First-principles data

ωB97X-D3(BJ) predicts that gaseous Zr(OMe)4(PH3) (name: tetramethoxo(phosphine)zirconium) has a largest O–Zr–P bond angle of 170 deg.
DFT-r2SCAN gives an O atom (bonded to 4 In; 2.64 Å from the defect) at an O vacancy with one H 3.3 Å away (charge -1; as H on metal; the missing O was bonded to 3 In and 1 Zn; the metals nearest to the vacant site are In at 1.8 Å, In at 1.9 Å, In at 2.0 Å, In at 3.4 Å and In at 3.5 Å) in amorphous In-Zn oxide (In:Zn = 2:1) (remark: such values missed their lab check; a learned potential made the glass; metals trap two of the electrons, and in HSE06 such forms are almost never as stable as charge +1) a ¹⁷O quadrupolar coupling constant C_Q of -1.03 MHz and an electric field gradient asymmetry parameter of 0.21.
harmonic free energies on rev-vdW-DF2 predicts that an adlayer of NH3 on Al-terminated D023-ZrAl3(110) (1.47 nm² cell) (remark: not checked against measurements; rough, and ignores reactions) has a coverage in equilibrium with 10 Pa of NH₃ at 200 °C of 0.0 per nm², a coverage in equilibrium with 10 Pa of NH₃ at 300 °C of 0.0 per nm² and a coverage in equilibrium with 10 Pa of NH₃ at 400 °C of 0.0 per nm².
r2SCAN molecular dynamics gives a recoiling P atom in GaP in F-43m (bonded to 4 Ga, 144-atom cell at 0 K, kicked about 3° off [110], 33° from pointing at a bonded neighbour, on a line that passes 0.2 Å from the P atom 3.9 Å ahead) (remark: not checked against measurements) a total formation energy of the relaxed defects left by a recoil of 15.7 eV of 4.31 eV, a total formation energy of the relaxed defects left by a recoil of 17.2 eV of 4.31 eV, a total formation energy of the relaxed defects left by a recoil of 18.8 eV of 7.11 eV and a total formation energy of the relaxed defects left by a recoil of 20.6 eV of 7.40 eV.
rev-vdW-DF2 with HSE06 band edges gives a Pt interstitial defect in Bi₃SbTe₆ in R3̄m, #166 (an ordered alloy, with the pure elements as reservoirs) (remark: a lower state may be missing; not checked against measurements) a midgap formation energy of 0.73 eV and a favored charge state for the Fermi level at the gap center of 0.00 e.
r2SCAN+rVV10 predicts that the reaction N (adatom) + Si (top layer) → N (top layer) + Si (adatom) (an adatom's exchange into the top layer) on clean Si0.75Ge0.25(001)-2×1, strained to the lattice of Si (−1.0%) (2.36 nm² cell) (remark: not checked against measurements; may be too high, as neighbouring dimers tilt alike at a saddle; one random arrangement of the alloy) has an activation barrier of 0.91 eV and an E_b,rev from an intermediate state of 0.23 eV.
ωB97M-V/SMD//B3LYP-D4 with no outer waters gives Ge(OH)₄ + C₆H₆O = Ge(C₆H₅O)(OH)₃(H₂O) (aqueous) (ligand, in any protonation state: phenolate) (remark: not checked against measurements, and ωB97M-V/SMD's mean absolute error on binding constants is 9.3 log units) a log K at 25 °C of -6.7 and a standard Gibbs free energy change for the reaction at 25 °C of 38.3 kJ mol⁻¹.
ωB97M-V/SMD//B3LYP-D4 gives the Ge(OH)₃-SiH₃ + CH3C(O)OOH reaction in water (Ge-Si bond oxidation, cluster model of SiGe) (3 further explicit waters, etchant at 1 mol/L, an alternative to the lowest path found, multistep oxidation) (remark: this method missed its lab check; ωB97M-V's barriers for Ge and SiGe are far above those from measured etch rates) a maximum Gibbs energy rise from the reactants or any minimum to a later transition state at 25 °C of 68.2 kJ mol⁻¹.